Simulation summary

crystal	system	functional	remark	result
bare Ge(111)-(2×2) surface with adatoms	neutral Ga atom on Ge's site, surface cell area 1.66 nm²	HSE06-D3(BJ)//r²SCAN+rVV10	r2SCAN+rVV10 missed its lab check; may include the trapping of the dopant's carrier	segregation energy from the sixth atomic layer to an adatom's place (negative if favourable) -0.23 eV; segregation energy from the sixth atomic layer to the top atomic layer (a site that bears an adatom) (negative if favourable) -0.13 eV; segregation energy from the sixth atomic layer to the top atomic layer (a threefold site) (negative if favourable) -0.28 eV; segregation energy from the sixth atomic layer to the second atomic layer (negative if favourable) -0.15 eV; segregation energy from the sixth atomic layer to the third atomic layer (negative if favourable) -0.20 eV
H-covered GaN(0001)-2×2 with N adatoms	neutral P atom on N's site, 1.05 nm² cell	RPBE//r²SCAN+rVV10	r2SCAN+rVV10 missed its lab check	segregation energy from the sixth atomic layer to an adatom's place (negative if favourable) -2.28 eV; segregation energy from the sixth atomic layer to the second atomic layer (negative if favourable) -2.71 eV; segregation energy from the sixth atomic layer to the fourth atomic layer (negative if favourable) -0.22 eV
bare Ge(111)-(2×2) surface with adatoms	neutral N atom on Ge's site, surface cell area 1.66 nm²	HSE06-D3(BJ)//r²SCAN+rVV10	r2SCAN+rVV10 missed its lab check; includes a rearrangement of the surface; may include the trapping of the dopant's carrier	segregation energy from the sixth atomic layer to an adatom's place (negative if favourable) -0.57 eV; segregation energy from the sixth atomic layer to the top atomic layer (a site that bears an adatom) (negative if favourable) -0.82 eV; segregation energy from the sixth atomic layer to the second atomic layer (negative if favourable) -1.47 eV
clean GaN(000-1)-(2×2) surface with Ga adatoms	neutral Sn atom on Ga's site, surface cell area 1.05 nm²	RPBE//r²SCAN+rVV10	r2SCAN+rVV10 missed its lab check; the polar slab has an unscreened field; the reference has a trapped carrier, so it depends on that one's depth	segregation energy from the sixth atomic layer to an adatom's place (negative if favourable) -1.53 eV; segregation energy from the sixth atomic layer to the second atomic layer (negative if favourable) -0.69 eV; segregation energy from the sixth atomic layer to the fourth atomic layer (negative if favourable) -0.25 eV